1. TiSi [Pnma], dissolved Mo, rich limits set by the pure elements or spontaneous vacancies, ignoring other compounds: r2SCAN (remark: this method missed its lab check) equilibrium activation energy of diffusion by Ti vacancies, from its most stable site (Ti-rich) 7.05 eV, equilibrium activation energy of diffusion by Ti vacancies, from its most stable site (Si-rich) 5.44 eV
2. amorphous In-Ga-Zn oxide (In:Ga:Zn = 1:3:6), O atom (bonded to 2 Ga and 2 Zn; 3.15 Å from the defect) at an O vacancy with one H 2.9 Å away (charge -1; as H on metal; the missing O was bonded to 1 Ga and 2 Zn; the metals nearest to the vacant site are Ga at 1.5 Å, Zn at 1.7 Å, Zn at 1.8 Å, Zn at 2.7 Å and Ga at 3.3 Å): LAK on r2SCAN geometries (remark: such values missed their lab check; a learned potential made the glass; metals trap two of the electrons, and in HSE06 such forms are almost never as stable as charge +1) quadrupole coupling C_Q of ¹⁷O 2.83 MHz
3. wurtzite AlN [P63mc], Na on Al's site, charge +2, spin 1, about C3v symmetry, nucleus: Al with 4 N at 1.86 to 1.92 Å, 1.92 Å from the atom with the most spin, mean of 3 alike: PBEsol on HSE06 geometries (remark: the ground state is unsure; may be spin-contaminated; the isotropic part lacks core polarization) isotropic ²⁷Al hyperfine coupling a -10.1 MHz, axial ²⁷Al hyperfine coupling b (A∥ = a + 2b) 0.39 MHz
4. Si(111) capped by a monolayer of H, one on each topmost Si, etch step (*Si)2SiI2 + I(g) → (*Si)SiI3 + *Si• (I• breaking the Si-Si back bond; once the site has reacted with 1 HI), lateral cell area of 1.15 nm²: r2SCAN+rVV10 (remark: its electronic state is in doubt) Si-I distance at the transition state (a bond that the reaction forms) 2.96 Å, Si-Si distance at the transition state (a bond that the reaction breaks) 2.49 Å, lower bound on the transition state's imaginary frequency 38 cm-1